Q: What does r2SCAN meta-GGA give for Mo2AlGe3 (molybdenum aluminum germanide) in P4mm, #99?
A: The magnetic moment is 0.00 μB per atom.